crystal; symmetry; case; method; remark; result
CrB-type YSi; Cmcm; r2SCAN structure, axes c < a < b; DFT-PBEsol; -; "resistivity–mean free path product for transport along a, constant-λ approximation 54.2 ×10⁻¹⁶ Ω m²; resistivity–mean free path product for transport along b, constant-λ approximation 31.8 ×10⁻¹⁶ Ω m²; ρλ along the c axis at constant λ 8.13 ×10⁻¹⁶ Ω m²; ρλ product (constant mean free path, from the direction-averaged conductivity) 17.4 ×10⁻¹⁶ Ω m²"
V_O + 2H near the interface of a-Al2O3 on bixbyite In2O3(001); -; in the bixbyite In2O3 region, d = 0.0 Å from interface 1; HISS; "one site in one model; shallow levels aren't counted; the passivant doesn't stay bonded at the defect; a nearby site is lower; a lower state of another sort isn't counted; its depth differs with its charge"; "stable charge state with the Fermi level at the valence band maximum of bixbyite In2O3 4 e; energetically favored defect charge for a Fermi energy at the bottom of the bixbyite In2O3 conduction band 2 e"
single N_Rh defect on a site 0.7 Å under the stepped (211) surface of Rh; -; N displaced from the lattice site after relaxation; rev-vdW-DF2; "this method missed its lab check on pure metals; metastable, as a structure with a displaced host atom lies over 1 eV lower"; "substitution energy of N for Rh (N referenced to gas-phase NH3 minus 3/2 H2, Rh to solid Rh) 2.13 eV; energy of segregation from the corresponding site 4.5 Å deep to this site (negative if favorable) -1.40 eV"
wurtzite gallium nitride; P6_3mc; Co interstitial defect, charge +2, spin 3/2, about C3v symmetry, nucleus: N with 4 Ga at 1.98 to 2.00 Å, 2.41 Å from the atom with the most spin, mean of 3 alike; hybrid DFT (HSE06); -; "¹⁴N principal hyperfine coupling constant (smallest in magnitude) 3.53 MHz; intermediate-magnitude principal value of the ¹⁴N hyperfine tensor 3.67 MHz; principal ¹⁴N hyperfine coupling constant of largest magnitude 7.02 MHz; core contribution to A_iso(¹⁴N) -0.77 MHz"
tetragonal P42/nmc ZrO2 with Ge and Ti substituting 3.12% and 3.12% of the cations, respectively; -; zero pressure, one Zr30GeTiO64 SQS; DFT-PBEsol; "the same calculation in r2SCAN+rVV10 missed its lab check; the cell is held, and may deform if free"; "direction-averaged clamped-strain static permittivity 48.2; ε_min^S (static, smallest principal value) 20.7; middle principal static relative permittivity at fixed strain 60.5; maximum principal value of the clamped static dielectric tensor (constant strain) 63.6"
amorphous SiO2 with a surface OH density of 4.1 nm⁻²; -; "etch step (*O)2SiF2 + HF(g) + iPrOH(g) → (*O)SiF3 + *OH + CH3(CH(CH3)(OH))(g) (HF breaking the Si-O back bond, with iPrOH as the proton's relay; once the site has reacted with 1 HF), attack on the 1.61 Å bond of the Si with pre-reaction bonds to F (1.57, 1.58 Å) and O (1.60, 1.61 Å), in a cell of 1.45 nm²"; RPBE//r2SCAN+rVV10; "not checked against measurements; one patch of a glass that a learned potential made; one site of one small amorphous model; the surface is metastable, as it has a lower form"; "pre-reaction coadsorption energy of the two molecules (negative values indicate binding) -0.36 eV; energy of reaction for infinitely separated reactants and products -0.45 eV; energy change on forming the adsorbed products from the separated reactants -0.36 eV; desorption energy E_des of the volatile product -0.09 eV"
first transition state for cleavage of the Si–O bond in the SiO2 cluster model Si(OH)3-OSi(OH)3 by HF2⁻ in aqueous solution; -; "4 further explicit waters, etchant at 1 mol/L, associative path; at this point: Si-F forms"; ωB97M-V/SMD//B3LYP-D4; -; "WBI of the Si–O bond to the leaving group 0.69; IAO charge on the central Si atom 1.92 e; leaving O atom charge (IAO) -1.02 e; Wiberg index for the partially formed Si-F bond 0.22"
orthorhombic nickel monosilicide; Pnma; missing Si atom; RPBE; not checked against measurements; "relaxation volume -4.2 Å³; rate of change of formation energy with (001) in-plane biaxial tensile strain 138 meV/%; strain coefficient of the formation energy for uniaxial stress along [100], tension positive -16 meV/%"
gaseous Rh(hfac)(CO)2; -; hfac: hexafluoroacetylacetonato; PBE0-D3(BJ); -; "Rh-L bond length (L bound through O) 2.036 Å; Rh-L bond length (L bound through C) 1.841 Å; intrinsic atomic orbital charge on the central Rh 0.50 e; atoms-in-molecules (AIM) charge of the central Rh atom 0.74 e"
coherent epitaxial Fe film on Cu(110); -; -; r2SCAN+rVV10; this method missed its lab check on wetting; "wetting energy per atom for monolayer 1 (relative to unstrained bulk metal, negative if wetting is favorable) 0.74 eV; layer-resolved formation energy per atom, ML 2, relative to unstrained bulk metal -0.08 eV; layer-resolved formation energy per atom, ML 3, relative to unstrained bulk metal 0.10 eV; change in surface energy on adding the first monolayer, relative to the bulk metal 1.33 J/m^2; monolayer binding energy per adatom, relative to atoms in vacuum, for the first ML (> 0 if bound) 4.14 eV; energy of the substrate-capped first monolayer relative to the uncapped overlayer, per film atom -0.21 eV"
two-atom system of uncharged Li and Ca in free space; -; lowest of the calculated electronic states; scalar-relativistic r2SCAN; -; "energy of the next electron configuration found above the lowest at 0.07 Å separation 0.98 eV; energy of the next electron configuration found above the lowest at 0.1 Å separation 0.86 eV; energy of the next electron configuration found above the lowest at 0.125 Å separation 1 eV; energy of the next electron configuration found above the lowest at 0.7 Å separation 0.31 eV; energy of the next electron configuration found above the lowest at 0.8 Å separation 0.04 eV; energy of the next electron configuration found above the lowest at 0.9 Å separation 0.08 eV"
SiI2OC(CH3)(CHC(CH3)(O))* on Si-terminated PtSi(011) (b < a < c setting); -; -; rev-vdW-DF2; -; "adsorbate net charge from Bader charge analysis -1.20 e; ΔΦ (after minus before adsorption) at one adsorbate per 1.58 nm² -0.42 eV; highest harmonic vibrational frequency of the adsorbate 3076 1/cm"
the gas-phase reaction BH2Br → BH + HBr; -; -; r2SCAN-D4//PBE0-D3(BJ); "not checked against measurements; the program warned about an electronic state"; enthalpy change of the reaction at 298 K 452.5 kJ/mol
CH2C(CH2)O adsorbed on Cu(111); -; -; optB88-vdW//rev-vdW-DF2; the same calculation in rev-vdW-DF2 missed its lab check; ΔE_form with CH4, H2O and H2 gases as the energy reference 3.54 eV
amorphous 2:1:1 indium-gallium-zinc oxide; -; "O atom (bonded to 3 In and 1 Zn; 3.25 Å from the defect) at interstitial H (charge -1; as a hydroxyl; nearest metals Ga at 2.3 Å, Zn at 2.5 Å, In at 2.7 Å, In at 2.8 Å and Zn at 2.8 Å)"; DFT (r2SCAN); "such values missed their lab check; a learned potential made the glass; it may ionize in a larger cell; metals trap two of the electrons, and in HSE06 such forms are almost never as stable as charge +1; includes a lasting rearrangement of the glass"; "¹⁷O quadrupole coupling constant (C_Q) 3.33 MHz; asymmetry ηQ of the quadrupole coupling tensor 0.25"
clean Si(100)-p(2×2) with buckled dimers vs. amorphous SiO2 with 4.1 OH/nm²; -; initial uptake of B2H6 with no inhibitor, gas-phase precursor at a pressure of 10 Pa; transition-state theory on r2SCAN+rVV10 (no better than guessing on published processes); "this method missed its lab check on sticking probabilities; first steps on ideal surfaces, not a film's selectivity; one patch of a glass that a learned potential made; the slab has a lower form; this approach missed its lab check on selectivity; uptake on bare Si may be too low"; log10 R_uptake(bare Si) − log10 R_uptake(SiO2) at 400 °C 6.0
the gas-phase reaction Pt(dmap)2 + H2O → Pt(OH)(dmap) + Hdmap; -; dmap: 1-dimethylamino-2-propoxo; transition-state theory on PBE0-D3(BJ); "not checked against measurements; the saddle lies below the separated products; the barrier from the reactants' complex may be much higher"; "log10 of the pseudo-first-order rate constant in s⁻¹ at 100 Pa of co-reactant and 200 °C -9.1; log10 of the pseudo-first-order rate constant in s⁻¹ at 100 Pa of co-reactant and 300 °C -6.1; log10 of the pseudo-first-order rate constant in s⁻¹ at 100 Pa of co-reactant and 400 °C -4.8"
gaseous P2H4⁻; -; doublet, anion of: diphosphane; ωB97X-D3(BJ); the ion is at best metastable; "Hirshfeld charge q(PH2) per group -0.50 e; sum of Hirshfeld atomic spin populations within each PH2 group 0.50"
nitrided SiO2 on the polar faces of 4H-SiC; -; mean line of the regular Si atoms inside the 4H-SiC in a stack; r2SCAN ΔSCF on HSE06 geometries; one small model of the interface; Si 2p CEBE (zero at EV of 4H-SiC, scale calibrated to one measured line) 99.57 eV
the reaction CCN* → C2* + N* on Al/Sc-terminated Al3Sc(111); -; -; r2SCAN+rVV10//rev-vdW-DF2; "not checked against measurements; the surface itself rearranges"; reaction energy at infinite separation of the adsorbed species -0.41 eV
amorphous Al2O3 with 7.2 OH groups/nm²; -; "surface O atom (bonded to 3 Al, and to In of the adsorbate; 1.7 Å below the adsorbate-free surface's top heavy atom) beside reacted InMe3 (split into C2H6In (on O) and CH3 (on Al)), at a coverage of 0.90/nm²"; r2SCAN on r2SCAN+rVV10 geometries; "one small patch, and a learned potential made the glass; the surface is metastable, as it has a lower form; other products may be lower"; "Bader charge on O in the ground state -1.62 e; Bader charge on O in the core-hole state, including the charge of the hole -0.95 e"
monoclinic HfO2; P21/c; Ti on Hf's site, net spin 1 μB at charge +1 and 0 μB at charge 0; HISS; "the host also self-traps holes; such values missed their lab check"; vertical optical transition energy for hole ionization at q = +1 2.34 eV
gaseous HfCl4(py)⁻; -; doublet, anion of: tetrachloro(pyridine)hafnium; ωB97X-D3(BJ); -; "maximum Hirshfeld net spin (α − β) at any one chlorine centre 0.01; Hirshfeld spin population on the pyridine ligand 0.88"
O vacancy holding one H in amorphous Ga-Zn oxide (Ga:Zn = 1:2); -; Zn–H–Zn bridge in charge state 0, bonds of 1.65 and 1.71 Å, min. H···O separation 2.91 Å; DFT (r2SCAN); a learned potential made the glass; QTAIM charge of H -0.41 e